First-principles data

- BeCuF4 (P21/c): r²SCAN highest Γ-point phonon frequency of the simulation cell 706.4 1/cm, highest spin magnetic moment among all atomic sites 0.795 Bohr magnetons
- strontium arsenide Sr<sub>3</sub>As<sub>2</sub> (P-3m1, No. 164): HSE (remark: doubtful: it relaxed to a cell whose proportions differ from the given one's by over 8%) highest Γ-point phonon frequency of the simulation cell 169.8 1/cm